DFT results

compound  space group  case  method  remark  result
trigonal Se  -  neutral lattice vacancy, 27-atom cell, from the pure elements  PBE+D4  -  defect formation enthalpy ΔHf 1.45 eV
TiC  P6₃/mmc, no. 194  -  DFT (PBEsol)  -  average DOS within approximately ±0.2 eV of the Fermi level 0.121 states/eV per atom
Ba3CdGe4Si  Cm  -  PET-MAD-S 1.6 (machine-learned potential)  -  cell volume per atom 27.4 Å^3/atom
β-Ge₃N₄  P6₃/m, no. 176  -  PET-OMAD-S (machine-learned potential)  -  cell volume per atom 12.4 Å^3/atom
ZnSnSe₂  R3m, no. 160  two-dimensional crystal, 1 layer  GLLB-SC  -  computed direct band gap 2.415 eV
Pb4CdS4Se  Cm  P substituting for S (site 3 of 4), 25% P  DFT (PBEsol)  -  a-axis length 13.65 angstrom; cell parameter along the b axis 4.071 angstrom; c 10.10 angstrom; mean distance between the dopant and its 6 nearest neighbours 2.825 angstrom; change in cell volume per atom -1.829 %
Al₃As₂Sb  P3m1, no. 156  -  PBE+D3  doubtful: it includes the strain energy of another functional's geometry  formation energy from the elements -0.33 eV atom⁻¹
Hf2MoWO10  Cm  -  DFT (LDA)  -  cell volume per atom 13.1 Å^3/atom